Calculated properties

MgCr4O8 [R-3m] was studied in r2SCAN+U, where its density of states at the Fermi level equals 0.14 per eV per atom.

Within DFT-r2SCAN, Mg2Rh3Al [Cmmm] is found to have a density of states at the Fermi level of 0.35 per eV per atom.

Zr2Pt2AlSb [I-42d] was studied in DFT-r2SCAN, where its VB1–VB2 splitting equals 0.00 eV.

Sn2MoF8 [P-1] was studied in r2SCAN+U+rVV10, where its Mo spin moment magnitude (with SOC) equals 1.09 μB and its spin contribution to the total magnetic moment with SOC equals 2.00 μB per formula unit.

Ni3Cu2 [R-3m] was studied in DFT-r2SCAN, where its density of states at the Fermi level equals 0.67 per eV per atom.

C12H8Br2N4Ni [Pnnm] was studied in r2SCAN+rVV10 shifted to the HSE06 gap, where its direct absorption edge (α = 1 μm⁻¹) equals 3.06 eV, its computed optical absorption onset relative to E_g equals 0.37 eV, its direct absorption edge (α = 10 μm⁻¹) equals 4.28 eV, its direct-transition absorption coefficient α(589 nm) equals 0.00 per μm and its theoretical maximum power conversion efficiency of a 0.5 μm thick solar cell from direct absorption equals 3.1 %.

Within DFT-HSE06, Pd3Bi2Sb2 [C2/m] is found to have a computed fundamental gap including spin–orbit effects of 0.00 eV.

Within DFT-r2SCAN, Pd5InS [P4/mmm] is found to have a resistivity–mean free path product along the worst axis of 20.5 ×10⁻¹⁶ Ω m².